* strontium chromium rhodium phosphide (SrCrRhP2) (I-4m2): DFT-r2SCAN states at the Fermi level per eV per atom of its element (Sr 4d) 0.18, states at the Fermi level per eV per atom of its element (Cr 3d) 0.43, states at the Fermi level per eV per atom of its element (Rh 4d) 0.47, states at the Fermi level per eV per atom of its element (P 3p) 0.24
* scandium manganese tin germanide (ScMn6Sn2Ge4) (P6/mmm): DFT-r2SCAN states at the Fermi level per eV per atom of its element (Sc 3d) 0.42, states at the Fermi level per eV per atom of its element (Mn 3d) 0.46, states at the Fermi level per eV per atom of its element (Sn 5s) 0.012, states at the Fermi level per eV per atom of its element (Sn 5p) 0.094, states at the Fermi level per eV per atom of its element (Ge 4s) 0.010, states at the Fermi level per eV per atom of its element (Ge 4p) 0.15
* SrRuO3 (Pnma): DFT-r2SCAN states at the Fermi level per eV per atom of its element (Sr 4d) 0.023, states at the Fermi level per eV per atom of its element (Ru 4d) 0.79, states at the Fermi level per eV per atom of its element (O 2p) 0.12
* WTa4GeB2 (I4/mcm): DFT-r2SCAN states at the Fermi level per eV per atom of its element (Ta 5d) 0.32, states at the Fermi level per eV per atom of its element (W 5d) 0.23, states at the Fermi level per eV per atom of its element (Ge 4s) 0.010, states at the Fermi level per eV per atom of its element (Ge 4p) 0.022, states at the Fermi level per eV per atom of its element (B 2p) 0.057
* Cu3Se2 (P-421m): DFT-r2SCAN states at the Fermi level per eV per atom of its element (Cu 3d) 0.57, states at the Fermi level per eV per atom of its element (Se 4p) 1.00
* intermetallic TiV5W4 (P4/mmm): DFT-r2SCAN states at the Fermi level per eV per atom of its element (Ti 3d) 1.25, states at the Fermi level per eV per atom of its element (V 3d) 0.94, states at the Fermi level per eV per atom of its element (W 5d) 0.58
* intermetallic Hf2IrAu3 (P4mm): DFT-r2SCAN states at the Fermi level per eV per atom of its element (Hf 5d) 0.51, states at the Fermi level per eV per atom of its element (Ir 5d) 0.74, states at the Fermi level per eV per atom of its element (Au 5d) 0.040
* intermetallic FePt2 (I4/mmm): DFT-r2SCAN states at the Fermi level per eV per atom of its element (Fe 3d) 0.75, states at the Fermi level per eV per atom of its element (Pt 5d) 0.34
* magnesium palladium platinum boride (Mg2Pd2Pt4B) (I4/mmm): DFT-r2SCAN states at the Fermi level per eV per atom of its element (Pd 4d) 0.43, states at the Fermi level per eV per atom of its element (Pt 5d) 0.46, states at the Fermi level per eV per atom of its element (B 2p) 0.12
* NiRu2Al3 (Cmmm): DFT-r2SCAN states at the Fermi level per eV per atom of its element (Ni 3d) 0.18, states at the Fermi level per eV per atom of its element (Ru 4d) 0.34, states at the Fermi level per eV per atom of its element (Al 3p) 0.11
* intermetallic ScZrAu2 (P4/mmm): DFT-r2SCAN states at the Fermi level per eV per atom of its element (Sc 3d) 0.65, states at the Fermi level per eV per atom of its element (Zr 4d) 1.07, states at the Fermi level per eV per atom of its element (Au 5d) 0.10
* lanthanum ruthenium tin nitride (La2Ru2Sn2N) (C2/m): DFT-r2SCAN states at the Fermi level per eV per atom of its element (La 5d) 0.52, states at the Fermi level per eV per atom of its element (La 4f) 0.092, states at the Fermi level per eV per atom of its element (Ru 4d) 0.70, states at the Fermi level per eV per atom of its element (Sn 5s) 0.022, states at the Fermi level per eV per atom of its element (Sn 5p) 0.26, states at the Fermi level per eV per atom of its element (N 2p) 0.21
* intermetallic MgNbRh2 (I4/mmm): DFT-r2SCAN states at the Fermi level per eV per atom of its element (Nb 4d) 0.61, states at the Fermi level per eV per atom of its element (Rh 4d) 0.31
* intermetallic Sc4NiRh2Au (R-3m): DFT-r2SCAN states at the Fermi level per eV per atom of its element (Sc 3d) 0.49, states at the Fermi level per eV per atom of its element (Ni 3d) 0.52, states at the Fermi level per eV per atom of its element (Rh 4d) 0.39, states at the Fermi level per eV per atom of its element (Au 5d) 0.12
* Pt4La2As3P (P-4m2): DFT-r2SCAN states at the Fermi level per eV per atom of its element (La 5d) 0.23, states at the Fermi level per eV per atom of its element (La 4f) 0.068, states at the Fermi level per eV per atom of its element (Pt 5d) 0.22, states at the Fermi level per eV per atom of its element (As 4s) 0.026, states at the Fermi level per eV per atom of its element (As 4p) 0.23, states at the Fermi level per eV per atom of its element (P 3p) 0.18
* intermetallic Sc5Ir4Zn (P4/mmm): DFT-r2SCAN states at the Fermi level per eV per atom of its element (Sc 3d) 0.19, states at the Fermi level per eV per atom of its element (Ir 5d) 0.094, states at the Fermi level per eV per atom of its element (Zn 3d) 0.010
* Y2Co2Al (Immm): DFT-r2SCAN states at the Fermi level per eV per atom of its element (Y 4d) 0.39, states at the Fermi level per eV per atom of its element (Co 3d) 0.32, states at the Fermi level per eV per atom of its element (Al 3p) 0.39
* intermetallic Hf4Ru3Cu (Pmmm): DFT-r2SCAN states at the Fermi level per eV per atom of its element (Hf 5d) 0.48, states at the Fermi level per eV per atom of its element (Ru 4d) 0.20, states at the Fermi level per eV per atom of its element (Cu 3d) 0.24
* intermetallic AgAl4 (I4/mmm): DFT-r2SCAN states at the Fermi level per eV per atom of its element (Ag 4d) 0.075, states at the Fermi level per eV per atom of its element (Al 3p) 0.25
* intermetallic Mg2CuGa8 (P4/mmm): DFT-r2SCAN states at the Fermi level per eV per atom of its element (Cu 3d) 0.11, states at the Fermi level per eV per atom of its element (Ga 4s) 0.12, states at the Fermi level per eV per atom of its element (Ga 4p) 0.29
* strontium yttrium zirconium arsenide (Sr2YZrAs4) (P2/m): r²SCAN+rVV10 states at the Fermi level per eV per atom of its element (Sr 4d) 0.18, states at the Fermi level per eV per atom of its element (Y 4d) 0.15, states at the Fermi level per eV per atom of its element (Zr 4d) 0.16, states at the Fermi level per eV per atom of its element (As 4s) 0.004, states at the Fermi level per eV per atom of its element (As 4p) 0.52
* Tm2Fe17C3 (R-3m): DFT-r2SCAN states at the Fermi level per eV per atom of its element (Tm 5d) 0.49, states at the Fermi level per eV per atom of its element (Fe 3d) 0.41, states at the Fermi level per eV per atom of its element (C 2p) 0.62
* iron palladium boride (Fe2Pd6B) (Fm-3m): DFT-r2SCAN states at the Fermi level per eV per atom of its element (Fe 3d) 0.72, states at the Fermi level per eV per atom of its element (Pd 4d) 0.097, states at the Fermi level per eV per atom of its element (B 2p) 0.12
* MnCu5Sn2 (P4/mmm): DFT-r2SCAN states at the Fermi level per eV per atom of its element (Mn 3d) 0.49, states at the Fermi level per eV per atom of its element (Cu 3d) 0.069, states at the Fermi level per eV per atom of its element (Sn 5s) 0.059, states at the Fermi level per eV per atom of its element (Sn 5p) 0.30